formula; system; method; principal ¹⁴N hyperfine value (smallest in size) [MHz]; principal ¹⁴N hyperfine value (middle in size) [MHz]; principal ¹⁴N hyperfine value (largest in size) [MHz]; core-polarization part of the isotropic ¹⁴N hyperfine coupling [MHz]
hexagonal La2O3; nitrogen-vacancy pair (N_O–V_La), charge -3, spin 1/2, on the O site with 6 La at a mean 2.73 Å, about C1 symmetry, nucleus: N with 5 La at 2.42 to 2.77 Å, part of the defect and with the most spin; DFT-HSE06; -20.3; -20.6; 90.4; -38.8